Relaxed structures from a DFT study of these cases:
- an O vacancy with added F near the interface of amorphous HfO2 on amorphous SiO2 (model 2)
- an O vacancy near the interface of amorphous HfO2 on amorphous SiO2 (model 2)

They can include metastable forms and reference structures, such as a clean host or a free molecule. Learned potentials proposed many of the starting structures, and made any amorphous part.

A periodic cell (FHf40O150Si35, charge -1), relaxed in r2SCAN:
226
Lattice="11 0 0 0 11 0 0 0 24.807" pbc="T T T"
O 3.105 1.647 0.029
Hf 7.711 1.732 0.321
O 7.26 8.002 0.501
O 4.965 9.377 0.454
O 2.428 9.864 0.475
Hf 1.392 0.695 0.673
O 0.756 7.623 0.741
O 8.703 3.311 1.041
Hf 6.647 4.493 1.052
O 5.323 6.137 1.135
Hf 8.625 9.246 1.307
O 4.553 3.808 1.439
Hf 10.525 4.17 1.49
Hf 4.509 1.827 1.632
O 0.276 2.183 1.632
Hf 3.377 5.511 1.631
O 8.239 0.197 1.733
Hf 5.411 8.007 1.822
O 6.521 2.209 2.026
O 3.38 7.72 1.961
O 1.551 4.457 2.165
Hf 1.56 8.672 2.172
O 0.643 10.631 2.24
O 9.898 8.493 2.521
O 2.733 1.226 2.597
O 7.385 5.248 2.648
O 6.826 9.203 2.839
O 5.089 0.272 2.9
O 10.241 5.467 3.001
Hf 7.05 0.358 3.353
Hf 0.663 1.366 3.529
O 1.158 7.222 3.604
O 3.26 5.63 3.673
O 5.42 7.175 3.899
Hf 1.258 5.143 4.024
Hf 10.113 7.275 4.047
O 2.283 9.613 4.151
Hf 3.601 0.17 4.315
O 0.004 3.179 4.358
Hf 7.174 5.513 4.536
O 7.553 1.765 4.693
O 10.194 0.743 4.765
O 8.239 7.28 4.817
O 7.886 10.128 4.911
O 1.969 1.306 5.05
O 5.502 4.41 4.989
Hf 6.462 8.588 4.996
O 4.452 1.876 5.059
O 4.972 9.974 5.236
O 10.717 8.864 5.271
O 8.127 4.067 5.386
Hf 4.25 5.991 5.416
O 10.973 5.949 5.503
Hf 9.439 2.579 5.648
O 2.415 4.517 5.658
Hf 6.176 2.663 5.953
Hf 1.656 8.94 5.958
O 6.252 6.646 6.128
Hf 9.471 10.345 6.118
Hf 2.905 2.713 6.222
O 3.062 7.482 6.195
O 2.822 10.397 6.823
O 6.045 0.893 7.023
O 6.347 8.908 7.024
O 8.923 1.063 7.096
O 10.02 3.78 7.212
O 4.539 3.137 7.252
Hf 0.089 5.533 7.406
O 8.917 8.928 7.529
O 0.337 10.1 7.46
Hf 4.868 10.236 7.505
O 4.387 5.687 7.632
O 7.168 3.246 7.728
Hf 7.48 7.336 7.731
O 1.009 7.523 7.731
O 1.843 2.162 7.785
O 9.409 6.462 8.04
O 1.854 5.014 8.26
Hf 2.987 6.856 8.339
Hf 1.72 0.179 8.643
Hf 7.31 1.225 8.689
Hf 10.489 8.55 8.735
Hf 5.339 4.152 8.806
O 7.021 5.521 8.776
O 3.949 8.632 8.767
Hf 8.732 4.269 8.924
O 3.644 0.527 9.018
O 6.085 10.579 9.092
Hf 1.522 3.387 9.509
O 10.727 4.577 9.487
O 7.144 8.049 9.492
O 8.832 2.411 9.647
O 0.53 1.527 9.743
O 5.89 2.347 9.684
O 3.538 3.474 9.96
O 1.713 9.575 10.028
O 10.249 9.995 10.158
O 8.05 0.118 10.338
O 2.93 6.755 10.389
O 10.757 7.411 10.398
O 5.19 5.336 10.48
Hf 9.847 0.959 10.814
Hf 4.428 1.369 10.759
O 8.661 5.383 10.755
Hf 3.502 8.714 10.843
Hf 6.562 9.592 10.769
Hf 6.841 6.459 10.932
O 4.609 10.358 11.203
O 1.499 4.494 11.251
O 5.33 7.967 11.264
Hf 10.633 5.413 11.404
Hf 3.483 5.019 11.614
O 2.666 1.667 11.7
Hf 0.264 8.982 11.72
O 7.932 8.084 11.784
O 9.988 3.416 11.945
O 5.939 1.317 12.118
O 0.375 0.381 12.194
O 8.65 1.372 12.642
O 2.167 9.001 12.626
O 0.338 7.041 12.718
O 4.761 3.971 12.779
O 6.546 5.909 12.809
O 7.231 10.171 12.8
Si 1.639 1.191 12.857
Si 7.114 0.802 13.017
O 9.801 9.386 13.006
Si 8.952 2.965 13.085
O 7.471 3.545 13.082
Si 8.287 8.898 13.116
O 2.755 6.004 13.226
Si 6.156 4.483 13.428
O 1.173 2.446 13.761
O 0.344 4.912 13.755
Si 1.295 6.264 13.819
O 2.414 0.237 13.907
Si 2.341 9.658 14.151
O 9.71 3.046 14.517
O 7.845 8.232 14.489
O 6.979 1.072 14.572
Si 0.277 3.493 14.571
O 3.701 9.091 14.747
O 6.096 4.5 15.044
O 1.083 9.348 15.138
O 1.285 6.83 15.33
O 8.295 5.883 15.639
Si 8.436 7.497 15.807
Si 6.121 0.633 15.865
O 4.704 1.415 15.894
O 9.964 7.94 15.88
O 5.852 10.056 15.865
O 0.818 3.793 16.048
Si 0.551 8.101 16.056
Si 7.123 4.9 16.225
Si 4.492 9.209 16.159
O 4.995 7.711 16.472
O 7.778 3.602 16.92
O 7.04 1.088 17.108
O 7.572 7.936 17.103
O 2.708 2.436 17.196
O 3.566 9.825 17.3
Si 4.226 1.933 17.382
O 6.32 5.676 17.386
Si 1.399 3.312 17.481
Si 6.134 7.263 17.518
O 0.797 8.204 17.633
Si 6.906 2.55 17.794
O 5.356 3.054 17.78
O 0.146 2.58 18.227
O 4.444 0.79 18.459
O 1.878 4.513 18.488
Si 3.48 10.456 18.897
O 5.668 7.638 18.979
Si 0.918 8.833 19.146
O 7.494 2.401 19.269
O 10.774 10.002 19.34
F 2.325 0.533 19.364
O 2.425 9.212 19.366
O 9.626 4.319 19.589
Si 10.599 2.999 19.699
O 4.655 9.885 19.95
O 8.282 10.89 20.02
Si 2.061 4.354 20.104
O 0.556 7.811 20.347
Si 5.213 8.438 20.297
Si 8.181 1.455 20.366
O 9.02 8.451 20.426
Si 9.564 9.96 20.414
O 9.754 1.87 20.461
O 3.525 3.813 20.515
O 0.907 3.323 20.602
O 7.859 6.191 20.582
Si 9.042 5.117 20.879
O 1.855 5.723 20.894
O 4.269 7.422 21.152
O 6.561 8.569 21.186
Si 7.898 7.683 21.253
Si 0.663 6.66 21.436
O 10.275 5.874 21.54
O 5.947 4.032 21.589
O 7.345 1.773 21.725
Si 4.369 3.931 21.881
O 10.013 10.324 21.931
O 8.514 4.078 21.998
Si 7.165 3.277 22.33
O 4.185 2.479 22.652
O 3.966 5.295 22.689
Si 4.325 6.906 22.677
O 8.266 7.551 22.841
O 0.943 7.078 22.969
O 3.865 10.723 23.223
O 5.799 6.983 23.317
O 3.479 8.041 23.519
Si 9.975 10.783 23.466
Si 4.215 1.242 23.672
O 8.829 0.879 23.799
O 0.392 0.456 23.858
O 6.869 3.182 23.93
Si 7.258 7.01 23.98
Si 3.688 9.454 24.288
Si 0.974 6.443 24.465
O 9.65 9.573 24.51
O 7.65 5.589 24.57
O 5.508 1.173 24.696
O 10.873 5.259 24.734
O 2.422 5.786 24.77

A periodic cell (FHf40O150Si35, net moment 1 μB), relaxed in r2SCAN:
226
Lattice="11 0 0 0 11 0 0 0 24.807" pbc="T T T"
O 3.091 1.674 0.022
Hf 7.702 1.754 0.33
O 4.937 9.36 0.408
O 7.237 8.033 0.46
O 2.406 9.887 0.458
Hf 1.378 0.72 0.681
O 0.727 7.657 0.751
O 8.69 3.345 1.025
Hf 6.628 4.526 1.036
O 5.301 6.171 1.107
Hf 8.599 9.257 1.315
O 4.543 3.84 1.42
Hf 10.512 4.185 1.506
Hf 4.5 1.856 1.631
O 0.263 2.201 1.641
Hf 3.357 5.536 1.628
O 8.228 0.218 1.732
Hf 5.391 8.03 1.817
O 6.509 2.245 2.014
O 3.367 7.746 1.959
O 1.542 4.484 2.158
Hf 1.55 8.696 2.184
O 0.642 10.652 2.246
O 9.877 8.513 2.527
O 2.73 1.25 2.594
O 7.369 5.291 2.624
O 6.824 9.214 2.821
O 5.088 0.29 2.885
O 10.229 5.478 3.015
Hf 7.045 0.366 3.363
Hf 0.663 1.384 3.543
O 1.153 7.235 3.594
O 3.259 5.647 3.666
O 5.413 7.194 3.898
Hf 1.259 5.159 4.03
Hf 10.112 7.295 4.053
O 2.286 9.627 4.157
Hf 3.608 0.183 4.314
O 0.01 3.197 4.366
Hf 7.176 5.523 4.526
O 7.548 1.772 4.697
O 10.195 0.761 4.773
O 8.235 7.291 4.806
O 7.89 10.132 4.905
O 5.505 4.421 4.987
Hf 6.463 8.594 5.003
O 1.977 1.317 5.054
O 4.46 1.885 5.066
O 4.987 9.998 5.232
O 10.723 8.881 5.274
O 8.124 4.075 5.38
Hf 4.254 6.002 5.413
O 10.981 5.968 5.508
Hf 9.44 2.593 5.658
O 2.429 4.529 5.652
Hf 6.18 2.676 5.963
Hf 1.661 8.955 5.969
O 6.262 6.655 6.126
Hf 9.471 10.358 6.123
Hf 2.913 2.725 6.227
O 3.062 7.49 6.198
O 2.833 10.407 6.836
O 6.053 0.907 7.044
O 6.345 8.915 7.032
O 8.923 1.077 7.101
O 10.017 3.799 7.218
O 4.545 3.147 7.261
Hf 0.088 5.552 7.41
O 8.92 8.942 7.534
O 0.338 10.111 7.468
Hf 4.881 10.253 7.519
O 4.399 5.696 7.637
O 7.171 3.261 7.743
Hf 7.482 7.352 7.749
O 1.011 7.537 7.738
O 1.848 2.171 7.788
O 9.413 6.483 8.053
O 1.858 5.024 8.253
Hf 2.992 6.859 8.337
Hf 1.728 0.188 8.649
Hf 7.317 1.234 8.711
Hf 10.492 8.563 8.743
Hf 5.348 4.16 8.816
O 7.031 5.539 8.795
O 3.958 8.637 8.767
Hf 8.738 4.277 8.936
O 3.648 0.535 9.044
O 6.099 10.58 9.115
Hf 1.528 3.401 9.507
O 10.734 4.592 9.492
O 7.178 8.07 9.519
O 5.895 2.356 9.704
O 8.845 2.416 9.654
O 0.552 1.536 9.761
O 3.54 3.482 9.97
O 1.717 9.577 10.026
O 10.257 10.006 10.172
O 8.061 0.135 10.377
O 2.946 6.756 10.39
O 10.769 7.414 10.413
O 5.206 5.339 10.496
Hf 9.867 0.978 10.835
Hf 4.435 1.374 10.782
O 8.674 5.383 10.78
Hf 3.517 8.72 10.825
Hf 6.581 9.611 10.806
Hf 6.852 6.474 10.943
O 4.615 10.36 11.223
O 1.508 4.506 11.254
O 5.347 7.977 11.269
Hf 10.647 5.427 11.405
Hf 3.492 5.024 11.616
Hf 0.275 8.988 11.72
O 2.699 1.687 11.767
O 7.943 8.089 11.829
O 10.024 3.374 11.932
O 5.969 1.283 12.121
O 0.401 0.391 12.217
O 2.175 8.999 12.609
O 8.666 1.356 12.69
O 4.772 3.962 12.78
O 6.547 5.923 12.825
O 0.349 7.049 12.752
Si 1.66 1.189 12.902
O 7.254 10.158 12.891
O 7.486 3.552 13.008
O 9.834 9.397 13.031
Si 7.129 0.796 13.05
Si 8.963 2.964 13.062
O 2.77 6.004 13.244
Si 8.331 8.886 13.161
Si 6.176 4.476 13.398
O 1.176 2.415 13.846
O 0.36 4.905 13.75
Si 1.311 6.258 13.835
O 2.446 0.21 13.935
Si 2.371 9.627 14.132
O 9.687 3.078 14.51
O 7.99 8.169 14.547
O 6.916 1.138 14.596
Si 0.258 3.499 14.58
O 3.743 8.991 14.655
O 6.169 4.449 15.021
O 1.147 9.295 15.155
O 1.317 6.788 15.375
O 8.404 5.798 15.679
O 5.96 9.94 15.68
Si 6.108 0.528 15.846
Si 8.534 7.419 15.871
Si 4.697 8.962 15.943
O 4.629 1.185 15.999
O 0.729 3.849 16.076
O 10.044 7.895 16.085
Si 0.639 8.079 16.113
Si 7.227 4.774 16.187
O 5.233 7.465 16.176
O 7.804 3.411 16.832
O 2.748 2.638 17.119
O 6.968 0.917 17.158
O 7.622 7.812 17.165
O 3.942 9.396 17.286
Si 4.152 1.927 17.375
O 6.436 5.496 17.403
Si 6.186 7.072 17.428
F 2.064 10.953 17.413
Si 1.377 3.389 17.475
O 0.996 8.268 17.696
Si 6.924 2.425 17.764
O 5.369 2.914 17.794
O 0.209 2.554 18.259
Si 3.287 10.405 18.367
O 1.816 4.579 18.516
O 4.043 0.828 18.571
O 5.468 7.453 18.798
O 7.517 2.365 19.237
Si 0.869 8.964 19.168
O 10.664 10.046 19.304
O 2.26 9.771 19.481
O 9.624 4.296 19.56
Si 10.609 2.992 19.706
O 4.416 9.68 19.789
Si 2.03 4.398 20.126
O 8.212 10.897 20.093
Si 5.125 8.221 20.151
Si 8.179 1.477 20.392
O 0.716 7.969 20.413
O 9.018 8.453 20.403
Si 9.505 9.979 20.447
O 9.763 1.854 20.457
O 3.503 3.862 20.515
O 7.822 6.186 20.476
O 0.897 3.343 20.63
Si 9.026 5.141 20.814
O 1.815 5.766 20.911
O 6.495 8.513 20.931
O 4.179 7.336 21.096
Si 7.857 7.667 21.16
O 10.229 6.01 21.39
Si 0.648 6.736 21.442
O 5.931 4.084 21.596
O 7.338 1.842 21.722
Si 4.353 3.949 21.888
O 10.014 10.324 21.937
O 8.512 4.143 21.974
Si 7.163 3.343 22.338
O 4.176 2.489 22.63
O 3.93 5.299 22.709
Si 4.253 6.912 22.675
O 8.162 7.593 22.754
O 0.865 7.101 22.985
O 3.846 10.751 23.202
O 5.737 7.069 23.256
O 3.407 8.088 23.44
Si 9.953 10.795 23.482
Si 4.202 1.263 23.673
O 8.795 0.886 23.782
O 0.365 0.477 23.867
O 6.863 3.208 23.925
Si 7.193 7.055 23.939
Si 3.652 9.477 24.262
O 7.576 5.62 24.492
Si 0.936 6.471 24.488
O 9.623 9.578 24.506
O 5.497 1.195 24.689
O 10.845 5.282 24.745
O 2.399 5.836 24.762

A periodic cell (FHf40O150Si35, net moment 1 μB), relaxed in r2SCAN:
226
Lattice="11 0 0 0 11 0 0 0 24.807" pbc="T T T"
O 3.135 1.65 0.036
O 2.457 5.791 0.042
Hf 7.726 1.737 0.306
O 4.972 9.352 0.425
O 7.273 8.033 0.485
O 2.431 9.844 0.452
Hf 1.427 0.69 0.702
O 0.748 7.589 0.819
O 8.723 3.299 1.044
Hf 6.688 4.497 1.091
O 5.366 6.141 1.166
Hf 8.663 9.26 1.277
O 4.596 3.803 1.478
Hf 4.541 1.819 1.64
Hf 10.545 4.121 1.568
O 8.269 0.205 1.704
O 0.301 2.154 1.662
Hf 3.426 5.497 1.693
Hf 5.439 8.02 1.835
O 6.553 2.199 2.017
O 3.418 7.731 1.99
O 1.591 4.437 2.209
Hf 1.605 8.67 2.202
O 0.669 10.61 2.249
O 9.88 8.499 2.531
O 2.768 1.201 2.596
O 7.439 5.23 2.688
O 6.862 9.209 2.83
O 5.127 0.266 2.906
O 10.276 5.473 3.026
Hf 7.093 0.353 3.346
Hf 0.684 1.338 3.558
O 1.186 7.236 3.637
O 3.285 5.646 3.711
O 5.467 7.173 3.906
Hf 1.282 5.155 4.05
Hf 10.134 7.286 4.053
O 2.311 9.624 4.155
Hf 3.642 0.17 4.333
O 10.994 3.157 4.334
Hf 7.213 5.505 4.575
O 7.58 1.755 4.692
O 10.235 0.718 4.808
O 8.275 7.275 4.858
O 7.932 10.123 4.899
O 5.531 4.413 5.006
Hf 6.513 8.586 4.996
O 2.005 1.316 5.054
O 4.487 1.886 5.052
O 5.012 9.962 5.242
O 10.747 8.868 5.272
O 8.139 4.043 5.433
Hf 4.296 6.006 5.44
O 10.975 5.943 5.507
Hf 9.466 2.553 5.665
O 2.414 4.513 5.679
Hf 6.21 2.661 5.96
Hf 1.683 8.946 5.957
Hf 2.938 2.719 6.225
O 6.275 6.655 6.151
O 3.079 7.483 6.196
Hf 9.49 10.319 6.15
O 2.872 10.417 6.803
O 6.066 0.899 7.036
O 6.447 8.935 7.016
O 8.923 1.035 7.114
O 10.082 3.721 7.221
O 4.568 3.123 7.259
Hf 0.098 5.505 7.396
O 0.378 10.136 7.437
Hf 4.923 10.225 7.491
O 4.396 5.667 7.623
O 9.031 8.874 7.586
Hf 7.53 7.332 7.749
O 1.016 7.504 7.725
O 1.87 2.169 7.79
O 7.18 3.247 7.757
O 9.366 6.311 8.011
O 1.864 5.003 8.277
Hf 2.987 6.829 8.321
Hf 1.76 0.208 8.607
Hf 7.333 1.226 8.713
O 3.98 8.619 8.712
Hf 5.351 4.138 8.816
O 7.012 5.524 8.809
Hf 10.62 8.624 8.805
Hf 8.735 4.286 8.915
O 3.666 0.506 9.056
O 6.132 10.555 9.087
Hf 1.524 3.379 9.524
O 10.735 4.571 9.507
O 7.17 8.046 9.504
O 8.863 2.406 9.648
O 5.9 2.339 9.712
O 0.556 1.508 9.762
O 1.649 9.505 9.905
O 3.542 3.463 9.964
O 10.235 10.012 10.245
O 8.05 0.148 10.399
O 2.941 6.761 10.371
O 10.748 7.412 10.431
O 5.185 5.333 10.479
Hf 3.522 8.731 10.745
Hf 4.437 1.382 10.794
O 8.664 5.362 10.782
Hf 6.583 9.594 10.78
Hf 9.857 0.996 10.851
Hf 6.832 6.455 10.924
O 5.325 7.968 11.234
O 4.633 10.361 11.207
O 1.506 4.498 11.261
Hf 10.635 5.414 11.393
Hf 3.488 5.018 11.6
O 2.668 1.698 11.732
O 7.912 8.075 11.804
Hf 0.247 8.988 11.778
O 10.012 3.344 11.95
O 0.408 0.353 12.244
O 5.939 1.31 12.163
O 2.231 9.011 12.505
O 8.645 1.341 12.72
O 4.759 3.923 12.745
O 0.372 7.031 12.747
O 6.512 5.895 12.809
Si 1.67 1.181 12.892
O 7.212 10.148 12.873
Si 7.103 0.784 13.066
Si 8.955 2.947 13.094
O 7.483 3.545 13.072
Si 8.262 8.863 13.147
O 9.775 9.348 13.059
O 2.796 5.985 13.24
Si 6.142 4.453 13.395
O 0.38 4.882 13.763
Si 1.334 6.231 13.819
O 2.525 0.207 13.881
O 1.187 2.386 13.862
Si 2.386 9.624 14.03
O 9.701 3.056 14.532
O 7.838 8.129 14.499
O 6.896 1.084 14.624
Si 0.271 3.476 14.591
O 3.656 8.956 14.73
O 1.019 9.292 14.843
O 6.064 4.431 15.021
O 1.343 6.818 15.338
O 8.309 5.742 15.621
O 5.877 9.927 15.744
Si 8.454 7.36 15.779
O 9.982 7.807 15.845
Si 6.063 0.513 15.872
Si 0.548 8.128 15.885
O 4.59 1.188 16.014
Si 4.597 8.979 16.03
O 0.746 3.824 16.087
Si 7.132 4.75 16.181
O 5.128 7.495 16.313
O 7.718 3.394 16.836
F 0.698 0.099 17.107
O 7.623 7.782 17.112
O 6.909 0.903 17.194
O 2.658 2.494 17.198
O 3.787 9.51 17.322
Si 4.115 1.882 17.411
O 6.382 5.499 17.406
O 0.84 8.582 17.41
Si 1.35 3.372 17.505
Si 6.188 7.084 17.47
Si 6.866 2.413 17.797
O 5.305 2.901 17.833
Si 0.731 9.982 18.232
O 0.154 2.611 18.312
O 1.846 4.58 18.49
O 4.053 0.791 18.604
Si 3.599 10.258 18.747
O 5.612 7.513 18.882
O 2.041 10.186 19.133
O 10.451 10.238 19.151
O 7.476 2.349 19.264
O 9.553 4.351 19.578
Si 10.557 3.069 19.749
O 4.453 9.597 19.93
Si 2.004 4.503 20.112
O 8.172 10.91 20.229
Si 5.226 8.231 20.256
Si 8.146 1.5 20.449
O 9.723 1.921 20.503
O 7.84 6.259 20.517
O 9.12 8.485 20.5
Si 9.534 10.039 20.457
O 3.442 3.917 20.558
O 0.837 3.499 20.655
O 0.577 8.181 20.679
O 1.798 5.949 20.78
Si 9.004 5.184 20.855
O 4.335 7.232 21.145
O 6.576 8.565 21.063
Si 7.928 7.713 21.247
O 10.235 6.003 21.453
Si 0.628 6.771 21.531
O 5.893 4.112 21.623
O 7.299 1.888 21.767
Si 4.316 3.947 21.917
O 10.133 10.417 21.904
O 8.472 4.194 22.01
Si 7.128 3.388 22.374
O 4.17 2.461 22.618
Si 4.321 6.854 22.721
O 3.89 5.268 22.775
O 8.238 7.568 22.832
O 0.929 6.988 23.078
O 3.877 10.727 23.21
O 5.803 6.948 23.328
O 3.481 8.054 23.454
Si 10.025 10.831 23.462
Si 4.229 1.242 23.672
O 8.841 0.896 23.759
O 0.423 0.519 23.876
O 6.855 3.245 23.965
Si 7.262 7.009 24
Si 3.693 9.45 24.27
O 9.695 9.594 24.47
O 7.692 5.609 24.601
Si 0.984 6.388 24.58
O 5.536 1.181 24.675
O 10.902 5.19 24.803

A periodic cell (FHf40O150Si35, net moment 1 μB), relaxed in r2SCAN:
226
Lattice="11 0 0 0 11 0 0 0 24.807" pbc="T T T"
O 3.14 1.643 0.012
Hf 7.729 1.75 0.311
O 7.265 8.001 0.485
O 4.985 9.353 0.451
O 2.449 9.864 0.45
Hf 1.418 0.703 0.664
O 0.754 7.655 0.675
O 8.723 3.319 1.044
Hf 6.654 4.485 1.092
O 5.332 6.137 1.134
Hf 8.621 9.254 1.288
O 4.548 3.818 1.435
Hf 10.542 4.181 1.463
Hf 4.527 1.841 1.629
O 0.298 2.19 1.614
Hf 3.374 5.521 1.618
O 8.241 0.21 1.714
Hf 5.419 7.998 1.835
O 3.382 7.721 1.943
O 6.534 2.262 2.008
O 1.56 4.47 2.141
Hf 1.556 8.672 2.14
O 0.658 10.634 2.216
O 9.911 8.5 2.486
O 2.749 1.227 2.582
O 7.389 5.271 2.669
O 6.845 9.204 2.828
O 5.118 0.295 2.901
O 10.25 5.47 2.975
Hf 7.074 0.358 3.355
Hf 0.669 1.371 3.517
O 1.159 7.223 3.567
O 3.264 5.633 3.659
O 5.413 7.191 3.905
Hf 1.26 5.146 4.007
Hf 10.116 7.284 4.019
O 2.294 9.617 4.13
Hf 3.611 0.175 4.306
O 0.013 3.181 4.345
Hf 7.189 5.519 4.561
O 7.556 1.773 4.689
O 10.2 0.744 4.754
O 8.248 7.292 4.804
O 7.893 10.134 4.905
O 1.977 1.312 5.035
O 5.51 4.419 4.997
Hf 6.473 8.594 4.999
O 4.457 1.883 5.058
O 10.725 8.871 5.245
O 4.981 9.98 5.234
O 8.133 4.066 5.402
Hf 4.253 5.998 5.4
O 10.972 5.956 5.479
Hf 9.448 2.576 5.643
O 2.418 4.523 5.644
Hf 1.663 8.948 5.933
Hf 6.179 2.667 5.955
O 6.262 6.663 6.133
Hf 9.481 10.346 6.115
Hf 2.908 2.721 6.213
O 3.054 7.481 6.18
O 2.827 10.405 6.804
O 6.051 0.9 7.032
O 6.368 8.929 7.027
O 8.923 1.064 7.089
O 10.034 3.77 7.209
O 4.536 3.136 7.254
Hf 0.077 5.535 7.379
O 0.334 10.12 7.435
O 8.947 8.916 7.53
Hf 4.875 10.244 7.497
O 4.384 5.686 7.622
O 7.161 3.26 7.739
Hf 7.484 7.352 7.746
O 0.997 7.523 7.713
O 1.838 2.168 7.777
O 9.384 6.42 8.026
O 1.841 5.014 8.244
Hf 2.972 6.845 8.312
Hf 1.708 0.194 8.613
Hf 7.309 1.234 8.7
O 3.946 8.627 8.736
Hf 10.521 8.579 8.743
Hf 5.333 4.159 8.807
O 7.006 5.541 8.79
Hf 8.722 4.288 8.912
O 3.631 0.515 9.013
O 6.081 10.585 9.106
Hf 1.508 3.395 9.501
O 10.718 4.582 9.491
O 7.16 8.072 9.51
O 8.833 2.42 9.643
O 0.526 1.529 9.746
O 5.878 2.351 9.681
O 3.527 3.48 9.962
O 1.666 9.545 9.96
O 10.222 10.013 10.171
O 8.035 0.146 10.381
O 2.932 6.746 10.367
O 10.739 7.413 10.401
O 5.194 5.325 10.502
Hf 4.414 1.363 10.738
Hf 9.836 0.992 10.832
O 8.65 5.381 10.765
Hf 3.491 8.716 10.778
Hf 6.555 9.611 10.794
Hf 6.83 6.476 10.93
O 5.317 7.974 11.244
O 4.584 10.354 11.208
O 1.488 4.494 11.252
Hf 10.618 5.414 11.394
Hf 3.474 5.024 11.611
O 2.672 1.677 11.714
Hf 0.225 8.987 11.714
O 7.917 8.112 11.808
O 9.969 3.382 11.951
O 5.931 1.301 12.092
O 0.377 0.381 12.204
O 2.137 8.995 12.551
O 8.614 1.371 12.707
O 0.3 7.045 12.744
O 4.75 4.014 12.827
O 6.552 5.949 12.823
Si 1.649 1.177 12.861
O 7.215 10.172 12.89
Si 7.072 0.812 13.041
O 9.799 9.403 13.041
Si 8.927 2.97 13.102
O 7.456 3.574 13.124
Si 8.292 8.896 13.149
O 2.735 6.024 13.223
Si 6.15 4.534 13.45
O 0.34 4.892 13.734
O 1.178 2.406 13.804
Si 1.274 6.255 13.816
O 2.457 0.201 13.883
Si 2.395 9.615 14.06
O 9.698 3.048 14.53
O 7.935 8.145 14.513
O 3.818 8.987 14.476
O 6.791 1.17 14.578
Si 0.266 3.481 14.555
O 6.098 4.588 15.076
O 1.212 9.292 15.135
O 1.269 6.781 15.355
O 6.035 9.884 15.606
Si 6.098 0.47 15.845
O 8.364 5.839 15.763
Si 4.701 8.993 15.816
Si 8.501 7.465 15.865
O 0.789 3.816 16.036
O 10.015 7.963 16.009
O 4.551 0.923 16.101
Si 0.619 8.092 16.075
Si 7.141 4.87 16.269
O 5.106 7.518 16.286
O 7.688 3.48 16.882
O 6.969 0.922 17.122
O 2.607 2.312 17.1
O 7.583 7.914 17.135
O 3.827 9.592 17.077
Si 4.068 1.751 17.425
Si 1.369 3.283 17.437
O 6.38 5.623 17.496
Si 6.153 7.213 17.508
Si 6.833 2.42 17.749
O 5.253 2.835 17.697
O 0.942 8.274 17.653
O 0.135 2.55 18.209
O 1.938 4.433 18.444
O 4.02 0.835 18.738
O 5.503 7.767 18.848
Si 0.856 9.053 19.087
O 2.134 10.004 19.146
O 7.385 2.331 19.239
O 10.57 10.039 19.238
O 9.573 4.298 19.519
Si 10.563 3.002 19.661
Si 3.367 10.792 19.759
Si 2.059 4.355 20.073
O 8.161 10.884 20.106
Si 5.19 8.339 20.317
O 4.493 9.78 20.273
Si 8.128 1.47 20.372
O 9.71 1.857 20.388
O 0.838 8.072 20.376
Si 9.479 9.985 20.437
O 3.501 3.801 20.543
O 7.835 6.199 20.494
O 9.055 8.442 20.473
O 0.862 3.366 20.568
O 1.853 5.789 20.738
Si 9.051 5.163 20.792
F 2.819 0.655 20.959
O 4.303 7.262 21.126
O 6.572 8.516 21.111
Si 7.913 7.645 21.246
O 10.293 6.048 21.263
Si 0.722 6.771 21.332
O 5.956 4.099 21.593
O 7.354 1.865 21.731
Si 4.38 3.921 21.896
O 10.035 10.378 21.901
O 8.552 4.175 21.976
Si 7.197 3.371 22.341
O 4.259 2.464 22.646
O 3.928 5.255 22.721
Si 4.327 6.851 22.699
O 8.258 7.491 22.825
O 0.951 7.048 22.899
O 3.936 10.71 23.229
O 5.809 6.938 23.307
O 3.503 8.052 23.462
Si 9.983 10.812 23.454
Si 4.262 1.232 23.675
O 8.852 0.925 23.768
O 0.411 0.451 23.85
O 6.897 3.223 23.926
Si 7.261 6.979 23.996
Si 3.716 9.445 24.284
Si 0.978 6.455 24.423
O 9.617 9.591 24.466
O 7.673 5.577 24.601
O 5.552 1.18 24.7
O 10.884 5.268 24.693
O 2.43 5.821 24.748
